[DD-PBE0 on HSE06 geometries] N2 O1 Si2 (Cmc21, no. 36), carbon–carbon defect pair (CN–CN), charge +1, spin 1/2, about C1 symmetry, nucleus: Si with 1 O at 1.59 Å, 1 N at 1.70 Å and 2 C at 1.82 to 1.84 Å, 1.82 Å from the atom with the most spin (remark: this charge is never the stable one; the isotropic part lacks core polarization): isotropic ²⁹Si hyperfine coupling a = 14.6 MHz, axial ²⁹Si hyperfine coupling b (A∥ = a + 2b) = -1.53 MHz
[transition-state theory on rev-vdW-DF2//r²SCAN+rVV10] amorphous Si3N4 with 4.3 NH2 and 4.3 NH per nm², reaction MoOF4 → MoOF3* + F* at a full inhibitor layer of acetylacetone (enol) (bound by Hacac + NH2* → C5H7O2* + NH3; 3.4 per nm²), less one molecule per cell,, 1.16 nm² cell, gas at 10 Pa (remark: not checked against measurements; an unconfirmed saddle; its edge-sharing tetrahedra may be unusually reactive; one patch of a glass that a learned potential made; other bonds change too; the slab has a lower form; with estimated vibrations): log10 of the net rate per site in s⁻¹, ignoring competing reactions (250 °C) = -12.2, log10 of the net rate per site in s⁻¹, ignoring competing reactions (400 °C) = -10.0, log10 of the net rate per site in s⁻¹, ignoring competing reactions (550 °C) = -8.6
[HSE06 on r²SCAN geometries] InGaZnO4 (amorphous, low density, 4.75 g/cm³), O atom (bonded to 1 In, 1 Ga and 1 Zn; 3.05 Å from the defect) at interstitial H (charge -1; as H on metal; nearest metals Ga at 1.5 Å, Ga at 3.2 Å and In at 4.0 Å) (remark: such values missed their lab check; a learned potential made the glass; usually not the lowest form at this charge): quadrupole coupling C_Q of ¹⁷O = 6.00 MHz
[G0W0@r²SCAN + r²SCAN relaxation energies] tetragonal PbTiO3 (P4mm), Cu on Pb's site (remark: less sure for a partly filled d or f shell; the host's gap is unsure; not converged with the cell's size; not checked against measurements): transition level above valence band (+1/0) = 0.74 eV, transition level above valence band (0/-1) = 2.71 eV
[transition-state theory on optB88-vdW//r²SCAN+rVV10] SiOCH, modeled as methylated amorphous SiO2 with 2.8 Si-CH3 and 1.4 OH per nm², reaction O-H* + Ru(chd)(CO)3 → O-Ru(CO)3(chd·H)* (Ru(chd)(CO)3 = tricarbonyl(1,3-cyclohexadiene)ruthenium), supercell area 1.45 nm², p_gas = 10 Pa (remark: r2SCAN+rVV10 missed its lab check on sticking probabilities; one patch of a glass that a learned potential made; the product can fall back, so it assumes a further step that takes 1 s; the slab may have a lower form): log10 of the net rate per site in s⁻¹, ignoring competing reactions (150 °C) = -9.1, log10 of the net rate per site in s⁻¹, ignoring competing reactions (250 °C) = -10.3, log10 of the net rate per site in s⁻¹, ignoring competing reactions (350 °C) = -11.2, log10 of the net rate per site in s⁻¹, ignoring competing reactions (450 °C) = -11.8
[a collision-limit estimate on ωB97M(2)//PBE0-D3(BJ)] the gas-phase reaction Mg(OMe)2 → Mg(OMe) + OMe (remark: not checked against measurements): log10 of an upper bound on the high-pressure rate constant in s⁻¹ (200 °C) = -23.5, log10 of an upper bound on the high-pressure rate constant in s⁻¹ (300 °C) = -16.2, log10 of an upper bound on the high-pressure rate constant in s⁻¹ (400 °C) = -11.1
[r2SCAN] In-doped wurtzite AlN with In on 33.3% of cation sites, (0001) film, -2% biaxial strain, Al32In16N48 SQS cell, homogeneous polarization switching via the h-BN-like structure (remark: the same calculation in r2SCAN+rVV10 missed its lab check; real films switch at far lower fields): intrinsic coercive field from the path's steepest slope (forward) = 53.7 MV/cm, intrinsic coercive field from the path's steepest slope (backward) = 54.9 MV/cm
[HSE06 on r²SCAN+rVV10 geometries] bilayer of α-In2Se3-type In2S3 (fourfold side down) on α-In2Se3-type In2S3 (fourfold side up) in AcBbA BaAcB stacking, bottom-up stacking notation, uppercase anions (remark: not checked against measurements; a layer's own planes slip at some shifts, so it may keep its form only by symmetry): calculated band gap = 1.86 eV
[ωB97M-V//ωB97X-D3(BJ)] gas-phase dissociation SeMe(NCO)⁻ → SeMe⁻ + NCO (remark: not checked against measurements): dissociation energy at 0 K = 2.21 eV
[r2SCAN] Mo1 N1 (Pnma, no. 62), hydrogen in an interstitial position (H_i), other low-energy H position, 3 Mo + 4 N coordination, distance to nearest ideal Mo site 1.73 Å: vibrational energy ħω of H in the fixed host (lowest of three modes) = 122 meV, vibrational energy ħω of H in the fixed host (middle of three modes) = 175 meV, vibrational energy ħω of H in the fixed host (highest of three modes) = 203 meV
[B3LYP-D4/C-PCM] aqueous cleavage of the Si-F bond of Si(OSiH3)2(OH)-F (a cluster model of fluorinated SiO2) by acid hydrolysis with H3O⁺, 3 extra explicit H2O, [etchant] = 1 M, associative pathway (remark: this method missed its lab check; probably too high, as the hydronium must stay beside the bond): Gibbs energy rise at 25 °C (between the two points that set ωB97M-V's barrier) = 99.0 kJ/mol
[r2SCAN] monoclinic ZrO2 (P21/c, no. 14), oxygen–germanium defect pair (O_i–Ge_Zr), q = +2, 3-fold coordinated O site, host O–Zr bond lengths 2.05–2.16 Å: Bader charge of Zr (one atom 3.6 Å from the defect's centre) = 2.68 e, Bader charge of O (one atom 3.7 Å from the defect's centre) = -1.33 e, Bader charge of Zr (one atom 4.0 Å from the defect's centre) = 2.68 e